Computed values

crystal & symmetry & case & method & remark & result \\
\hline
orthorhombic CuInTlCl$_{2}$Br$_{2}$ & Cmcm, #63 & - & DFT-HSE06 & - & DOS within ~0.4 eV of E$_{F}$ 0.348 states/eV per atom \\
Ca6Ag16N & Im-3m & - & DFT-HSE06 & - & DOS within ~0.4 eV of E$_{F}$ 0.318 states/eV per atom \\
zeta-Sn$_{3}$Cu$_{10}$ & P6$_{3}$/m, #176 & - & DFT (LDA) & - & DOS within ~0.4 eV of E$_{F}$ 0.232 states/eV per atom \\
rhombohedral Cu$_{2}$BaSi & R$\bar{3}$m, #166 & neutral vacancy on the silicon sublattice, 32 atoms per supercell & DFT-r2SCAN & - & DOS within ~0.4 eV of E$_{F}$ 0.450 states/eV per atom \\
rhombohedral Zr$_{3}$ON & R3c, #161 & - & BLYP & - & DOS within ~0.4 eV of E$_{F}$ 0.459 states/eV per atom \\
tetragonal tungsten digermanide & I4/mmm, #139 & zinc at the germanium position, 1 in every 18 substituted & DFT-PBEsol & - & DOS within ~0.4 eV of E$_{F}$ 0.295 states/eV per atom \\
tetragonal Rh$_{2}$PuSi$_{2}$ & I4/mmm, #139 & - & DFT-HSE06 & not the ground state & DOS within ~0.4 eV of E$_{F}$ 0.314 states/eV per atom; spin polarisation in the vicinity of the Fermi level 9.38 %; maximum site-projected spin moment 4.816 μ_B \\
tetragonal cupric oxide & P4$_{2}$/mmc, #131 & lead at the copper position, dopant: Pb, 5% & DFT-PBEsol & - & DOS within ~0.4 eV of E$_{F}$ 0.531 states/eV per atom \\
tetragonal Nb$_{4}$BaO$_{6}$ & P4/mmm, #123 & calcium at the barium position, 1 in every 4 substituted & DFT (LDA) & - & DOS within ~0.4 eV of E$_{F}$ 0.283 states/eV per atom \\
La2Pd3IrSn4 & C222 & Zn substituting for Pd (4-fold site), 1 in 9 & r²SCAN+rVV10 & - & DOS within ~0.4 eV of E$_{F}$ 0.525 states/eV per atom \\
cubic copper(I) hexafluoroantimonate & Fm$\bar{3}$m, #225 & - & DFT-r2SCAN & - & DOS within ~0.4 eV of E$_{F}$ 0.338 states/eV per atom; spin polarisation in the vicinity of the Fermi level -29.44 %; maximum site-projected spin moment 0.091 μ_B \\
triclinic ZnZr$_{8}$N$_{4}$ & P$\bar{1}$, #2 & neutral zinc self-interstitial, 26 atoms per supercell & DFT-HSE06 & - & DOS within ~0.4 eV of E$_{F}$ 0.347 states/eV per atom \\
hexagonal GaCo$_{3}$Ge$_{2}$ & P6/mmm, #191 & - & DFT-HSE06 & - & DOS within ~0.4 eV of E$_{F}$ 0.233 states/eV per atom; spin polarisation in the vicinity of the Fermi level -17.33 %; maximum site-projected spin moment 0.494 μ_B \\
orthorhombic RuTaB & Pmma, #51 & niobium at the tantalum position (11-fold site), 1 in every 12 substituted & DFT-PBEsol & doubtful: the cells may differ in a second way, such as a distortion that only some of them made, so their differences needn't come from the stated change & DOS within ~0.4 eV of E$_{F}$ 0.491 states/eV per atom \\
orthorhombic MgSbAs & Cmc2$_{1}$, #36 & - & revTPSS & - & DOS within ~0.4 eV of E$_{F}$ 0.159 states/eV per atom \\
monoclinic ZrTaS$_{4}$ & P2/m, #10 & - & HSE06+D3(BJ) & - & DOS within ~0.4 eV of E$_{F}$ 0.303 states/eV per atom \\
trigonal In$_{2}$V$_{3}$TiC$_{2}$ & P3m1, #156 & - & DFT (LDA) & - & DOS within ~0.4 eV of E$_{F}$ 0.627 states/eV per atom \\
cubic IrTa$_{3}$ & Pm$\bar{3}$n, #223 & hafnium at the tantalum position, 1 in every 24 substituted & mBEEF & - & DOS within ~0.4 eV of E$_{F}$ 0.514 states/eV per atom \\
full-Heusler PbPd$_{2}$Sc & - & bismuth at the lead position, dopant: Bi, 25% & LAK & - & DOS within ~0.4 eV of E$_{F}$ 0.423 states/eV per atom \\
monoclinic GaFeSc$_{4}$ & C2/c, #15 & - & DFT-PBEsol & - & DOS within ~0.4 eV of E$_{F}$ 1.004 states/eV per atom \\
hexagonal CuAuPt$_{2}$ & P6$_{3}$/mmc, #194 & zinc at the copper position, dopant: Zn, 12.5% & DFT-r2SCAN & - & DOS within ~0.4 eV of E$_{F}$ 0.543 states/eV per atom \\
cubic InCu$_{6}$O$_{8}$Cl & Fm$\bar{3}$m, #225 & neutral vacancy on the copper sublattice, 32 atoms per supercell & DFT-r2SCAN & - & DOS within ~0.4 eV of E$_{F}$ 0.419 states/eV per atom \\
monoclinic SnGe$_{5}$C$_{2}$ & Cm, #8 & aluminum at the carbon position (next to 2 Ge and 2 Sn), 1 in every 8 substituted & DFT-r2SCAN & - & DOS within ~0.4 eV of E$_{F}$ 0.140 states/eV per atom \\
tetragonal AlNi$_{3}$Ca$_{2}$Si$_{4}$ & P$\bar{4}$m2, #115 & neutral vacancy on the silicon sublattice (site 3 of 3), 30 atoms per supercell & DFT-PBEsol & - & DOS within ~0.4 eV of E$_{F}$ 0.476 states/eV per atom \\